We ran HSE06@PBE on a two-dimensional (2D) nanosheet of ordered In$_{0.5}$Al$_{0.5}$Te (remark: doubtful) and found that its CBM depth below vacuum is 3.28 eV. We ran DFT-r2SCAN on a (010)-oriented surface of GeO$_4$Zr in Cmmm (10.1 Å film) and found that its CBM depth below vacuum is 5.92 eV. We ran DFT-PBE on a (010)-oriented surface of AlNbO$_4$ in Pnc2 (11.5 Å film) and found that its CBM depth below vacuum is 4.20 eV. We ran DFT-PBEsol on a (10-10)-oriented surface of F$_6$InSc in R-3 (4.9 Å film) (remark: doubtful: the cells may differ in a second way, such as a distortion that only some of them made, so their differences needn't come from the stated change) and found that its CBM depth below vacuum is 5.08 eV.